Computed values

Within vdW-DF-C09, rutile germania (+4.5% shear strain between [001] and [110]) is found to have a frequency of the lowest Γ-point optical mode (negative values denote imaginary frequencies) of 90.52 cm⁻¹.
Within r2SCAN meta-GGA, Au5Pb (space group R32) is found to have a frequency of the lowest Γ-point optical mode (negative values denote imaginary frequencies) of 11.73 cm⁻¹.
Within PET-OMat-S (machine-learned potential), spinel zinc gallate (space group Fd-3m) is found to have a frequency of the lowest Γ-point optical mode (negative values denote imaginary frequencies) of 123.1 cm⁻¹.
Within r2SCAN+D3(BJ), BSe (space group P-3m1) is found to have a frequency of the lowest Γ-point optical mode (negative values denote imaginary frequencies) of 131.9 cm⁻¹.